{"compound": "cubic Rb2SeF6", "space_group": "Fm-3m", "method": "GGA-PBEsol", "remark": "without LO-TO splitting", "highest-frequency Γ mode without LO–TO splitting [1/cm]": 527}
{"compound": "rhombohedral MgHg6Te7", "space_group": "R3m", "system": "under uniaxial strain of -1.6% in the [0001] direction", "method": "GGA-PBEsol", "remark": "without LO-TO splitting", "highest-frequency Γ mode without LO–TO splitting [1/cm]": 256}
{"compound": "Ge7Si", "space_group": "Cm", "method": "GGA-PBEsol", "remark": "without LO-TO splitting", "highest-frequency Γ mode without LO–TO splitting [1/cm]": 383}
{"compound": "rhombohedral Hg2Cd3S4Se", "space_group": "R3m", "method": "PET-OMat-S (machine-learned potential)", "remark": "without LO-TO splitting", "highest-frequency Γ mode without LO–TO splitting [1/cm]": 274}
{"compound": "monoclinic BaPbC4N4S4", "space_group": "C2", "method": "GGA-PBEsol", "remark": "without LO-TO splitting", "highest-frequency Γ mode without LO–TO splitting [1/cm]": 2042}
{"compound": "CuAu-ordered CuInTe2", "space_group": "P-4m2", "method": "r²SCAN", "remark": "without LO-TO splitting", "highest-frequency Γ mode without LO–TO splitting [1/cm]": 178}
{"compound": "hexagonal SrZnSi", "space_group": "P6_3/mmc", "system": "using the BaZnSi cell parameters", "method": "HSE06", "remark": "without LO-TO splitting", "highest-frequency Γ mode without LO–TO splitting [1/cm]": 251}
{"compound": "orthorhombic Cd2HgSnS4", "space_group": "Pmm2", "method": "r²SCAN", "remark": "without LO-TO splitting", "highest-frequency Γ mode without LO–TO splitting [1/cm]": 275}
{"compound": "orthorhombic Zn2TiSe2S2", "space_group": "Fmm2", "method": "PET-OMat-S (machine-learned potential)", "remark": "without LO-TO splitting", "highest-frequency Γ mode without LO–TO splitting [1/cm]": 399}
{"compound": "triclinic HgAsAlSeTe3", "space_group": "P1", "method": "GGA-PBEsol", "remark": "without LO-TO splitting", "highest-frequency Γ mode without LO–TO splitting [1/cm]": 375}
{"compound": "tetragonal Y4FeRuNi2", "space_group": "I4/mmm", "system": "-0.75% isotropic strain within the (110) plane", "method": "r²SCAN", "remark": "without LO-TO splitting", "highest-frequency Γ mode without LO–TO splitting [1/cm]": 223}
{"compound": "trigonal MgSc2GeO6", "space_group": "P-3m1", "system": "+0.8% isotropic strain within the (0001) plane", "method": "GAM", "remark": "without LO-TO splitting", "highest-frequency Γ mode without LO–TO splitting [1/cm]": 729}
{"compound": "V2GaC", "space_group": "P63/mmc", "system": "+1.2% uniaxial strain along [11-20]", "method": "PET-OMat-S (machine-learned potential)", "remark": "without LO-TO splitting", "highest-frequency Γ mode without LO–TO splitting [1/cm]": 683}
{"compound": "rhombohedral Nb2V3Al", "space_group": "R-3m", "system": "+1.2% isotropic strain within the (11-20) plane", "method": "HSE06", "remark": "without LO-TO splitting", "highest-frequency Γ mode without LO–TO splitting [1/cm]": 439}
{"compound": "antiperovskite Sr3SnO", "space_group": "Pm-3m", "system": "uniaxial ε_[001] = +1.6%, ε_⊥ = 0", "method": "MACE-MPA-0+D3(BJ) (machine-learned potential)", "remark": "without LO-TO splitting", "highest-frequency Γ mode without LO–TO splitting [1/cm]": 234}
{"compound": "orthorhombic Rb2AuCl", "space_group": "Cmcm", "system": "under uniaxial strain of +2.4% in the [010] direction", "method": "GGA-PBEsol", "remark": "without LO-TO splitting", "highest-frequency Γ mode without LO–TO splitting [1/cm]": 135}
{"compound": "TiGeTe", "space_group": "P4/nmm", "system": "on the lattice of HfGeTe", "method": "HSE06", "remark": "without LO-TO splitting", "highest-frequency Γ mode without LO–TO splitting [1/cm]": 248}
{"compound": "monoclinic PtS2Cl2", "space_group": "C2/m", "system": "under uniaxial strain of +2.4% in the [010] direction", "method": "PET-MAD-S 1.6+D3(BJ) (machine-learned potential)", "remark": "without LO-TO splitting", "highest-frequency Γ mode without LO–TO splitting [1/cm]": 438}
{"compound": "hexagonal SrAgSi", "space_group": "P6_3/mmc", "method": "PET-MAD-S 1.6 (machine-learned potential)", "remark": "without LO-TO splitting", "highest-frequency Γ mode without LO–TO splitting [1/cm]": 269}
{"compound": "Mg4Al", "space_group": "Immm", "method": "HSE06", "remark": "without LO-TO splitting", "highest-frequency Γ mode without LO–TO splitting [1/cm]": 248}
{"compound": "orthorhombic InGaAlP3", "space_group": "Pmm2", "method": "r²SCAN", "remark": "without LO-TO splitting", "highest-frequency Γ mode without LO–TO splitting [1/cm]": 442}
{"compound": "2H-TaSe2", "space_group": "P63/mmc", "system": "-1.6% uniaxial strain along [1-100]", "method": "rev-vdW-DF2", "remark": "without LO-TO splitting", "highest-frequency Γ mode without LO–TO splitting [1/cm]": 261}
{"compound": "Li2HfBr6", "space_group": "P-31m", "method": "r2SCAN+D3(BJ)", "remark": "without LO-TO splitting", "highest-frequency Γ mode without LO–TO splitting [1/cm]": 277}
{"compound": "Ga3TeSe2", "space_group": "Cm", "system": "+1% biaxial strain in the (001) plane, other dimensions held", "method": "r2SCAN+D3(BJ)", "remark": "without LO-TO splitting", "highest-frequency Γ mode without LO–TO splitting [1/cm]": 299}
{"compound": "trigonal Cs4Sn3PbSb4", "space_group": "P3m1", "system": "-0.8% isotropic strain within the (10-10) plane", "method": "HSE06", "remark": "without LO-TO splitting", "highest-frequency Γ mode without LO–TO splitting [1/cm]": 166}
{"compound": "monoclinic Sr4Te2BrCl3", "space_group": "Cm", "method": "GGA-PBEsol", "remark": "without LO-TO splitting", "highest-frequency Γ mode without LO–TO splitting [1/cm]": 182}
{"compound": "hexagonal Ta4SiC2As", "space_group": "P-6m2", "method": "GGA-PBEsol", "remark": "without LO-TO splitting", "highest-frequency Γ mode without LO–TO splitting [1/cm]": 647}
{"compound": "Pt9Al2Sn", "space_group": "P-3m1", "method": "GGA-PBEsol", "remark": "without LO-TO splitting", "highest-frequency Γ mode without LO–TO splitting [1/cm]": 245}
{"compound": "tetragonal LaTi2TaO8", "space_group": "I-4m2", "method": "GGA-PBEsol", "remark": "without LO-TO splitting", "highest-frequency Γ mode without LO–TO splitting [1/cm]": 858}
{"compound": "tetragonal La2SnSe", "space_group": "P4/mmm", "method": "GGA-PBEsol", "remark": "without LO-TO splitting", "highest-frequency Γ mode without LO–TO splitting [1/cm]": 159}
{"compound": "monoclinic WZrSi2", "space_group": "P2_1/m", "method": "PET-OMat-S (machine-learned potential)", "remark": "without LO-TO splitting", "highest-frequency Γ mode without LO–TO splitting [1/cm]": 431}
{"compound": "rhombohedral LuRhH6", "space_group": "R-3m", "system": "using the LaRhH6 cell parameters", "method": "HSE06", "remark": "without LO-TO splitting", "highest-frequency Γ mode without LO–TO splitting [1/cm]": 2018}